Computed values

Within HSE06, NiFeO(PO4) in C2/c is found to have a calculated smallest direct gap of 3.16 eV and a volumetric mass density of 4.31 g/cm^3.

Na2Ga3H11 in Pm was studied in r2SCAN, where its bulk modulus B equals 9 GPa.

Within r2SCAN, Hf(AsO4)Cl in P4/nmm is found to have a volumetric mass density of 5.00 g/cm^3, a decomposition energy (negative if stable) of 28 meV per atom and a cohesive energy of 5.38 eV atom⁻¹.

CsMn4AsN2 in P4/mmm was studied in r2SCAN, where its cell volume per atom equals 17.4 Å³/atom.

EuPd2AuP in P4/nmm was studied in r2SCAN, where its formation energy from the elements equals -0.82 eV atom⁻¹.

NaRuSb in P4/nmm was studied in r2SCAN, where its formation energy from the elements equals -0.32 eV atom⁻¹.

Within r2SCAN, Y2CuO4 in Cmce is found to have a formation energy from the elements of -2.97 eV atom⁻¹.

Sr4CuO5 in P2_1/m was studied in r2SCAN, where its formation energy from the elements equals -2.46 eV atom⁻¹.

Within r2SCANh, CsFeF4 in P4/mmm is found to have a calculated smallest direct gap of 4.11 eV and a volumetric mass density of 4.37 g/cm^3.

CoMnF4 in Pm was studied in r2SCAN+U, where its formation energy from the elements equals -2.63 eV atom⁻¹.

Within r2SCAN+U, IrVCl6 in R-3 is found to have a cell volume per atom of 20.6 Å³/atom.

magnesium hexafluorogermanate in Fm-3m was studied in r2SCAN, where its formation energy from the elements equals -3.13 eV atom⁻¹.

Ca2Ge2ICl5 in P3m1 was studied in r2SCAN, where its total magnetic moment per atom equals 0.00 Bohr magnetons per atom.

Within r2SCAN, double perovskite barium ytterbium niobate is found to have a calculated E_g of 0.89 eV.

Within r2SCAN+rVV10, LaNI in C2/m is found to have a formation energy from the elements of -1.51 eV atom⁻¹.

Within HSE06, TlMgAlF6 in F-43m is found to have a calculated E_g of 6.20 eV.

KBiTi2O6 in Imm2 was studied in r2SCAN, where its formation energy from the elements equals -2.42 eV atom⁻¹.

Within r2SCAN, Li8Tc6O25 in P1 (no spin) is found to have a volumetric mass density of 3.62 g/cm^3 and a cohesive energy of 4.90 eV atom⁻¹.

AcInNb2O7 in Amm2 was studied in r2SCAN, where its volumetric mass density equals 6.19 g/cm^3, its decomposition energy (negative if stable) equals 77 meV per atom and its cohesive energy equals 6.36 eV atom⁻¹.

Ca2BC2N2(CN) in R3m was studied in r2SCAN, where its formation energy from the elements equals -0.29 eV atom⁻¹.

Within r2SCAN, Na2BaP4O12 in P4/nbm is found to have a clamped-ion permittivity ε_∞ computed with the r2SCAN functional of 2.46.

YFeSi in P4/nmm was studied in PBE, where its formation energy from the elements equals -0.65 eV atom⁻¹.

Within r2SCAN, KFe3O6·2H2O in P1 is found to have a total magnetic moment per atom of 0.19 Bohr magnetons per atom.

Li2AlB2F2 in R3m was studied in PBE, where its formation energy from the elements equals -1.44 eV atom⁻¹.

Within PBE, UPt3B2 in P6/mmm is found to have a total magnetic moment per atom of 0.52 Bohr magnetons per atom.

Ta5PtB3 in Cmcm was studied in PBE, where its total magnetic moment per atom equals 0.00 Bohr magnetons per atom.

Within r2SCAN+rVV10, KNaBiAs in P2_1/c is found to have a cell volume per atom of 31.6 Å³/atom.

melilite-type Ba2CoSi2O7 was studied in r2SCAN+U, where its formation energy from the elements equals -3.00 eV atom⁻¹.

MgS4 in C2 was studied in a fit to the RPA's screening (on r2SCAN's bands), where its range-separation parameter μ equals 1.23 Å⁻¹.

Cs2KFeF6 double perovskite was studied in the calculation of magnetocrystalline anisotropy (cubic symmetry alone, to second order), where its MAE per unit volume K in r2SCAN with self-consistent spin-orbit coupling equals 0.00 MJ/m³, its self-consistent r2SCAN magnetic anisotropy energy per magnetic atom equals 0.000 meV, its magnetocrystalline anisotropy field from self-consistent r2SCAN calculations equals 0.0 T, its self-consistent r2SCAN energy-product limit equals 0 kJ/m³ and its κ (magnetic hardness, r2SCAN, self-consistent) equals 0.00.

Within HSE06, LiYSiO4 in Pnma is found to have a calculated E_g of 6.64 eV.

lithium metaborate in P2/c was studied in r2SCAN+rVV10, where its bulk modulus B equals 56 GPa.